Computed values

Q: What does r²SCAN+rVV10 give for In2VTe4 (space group P-3m1)?
A: The electron effective mass is 0.37 electron masses.

Q: What does r²SCAN+rVV10 give for Na2HgI4 (space group Fd-3m)?
A: The electron effective mass is 0.25 electron masses.

Task: estimate the r²SCAN+rVV10 result for Tl2ScPuSe4 (space group P2/m).
Answer: electron effective mass 22.00 electron masses

Task: estimate the r²SCAN+rVV10 result for V(SO4)2Cl (space group C2/m).
Answer: electron effective mass 2.90 electron masses

Task: estimate the r²SCAN+rVV10 result for RbK(OH)Br (space group P21/m).
Answer: electron effective mass 0.42 electron masses

Task: estimate the r²SCAN+rVV10 result for CmOBr (space group P4/nmm).
Answer: electron effective mass 1.80 electron masses

Task: estimate the r²SCAN+rVV10 result for ordered CdTe0.875Se0.125 (space group F-43m).
Answer: electron effective mass 0.11 electron masses

Task: estimate the r²SCAN+rVV10 result for Na2USb2S6 (space group C2/m).
Answer: electron effective mass 23.00 electron masses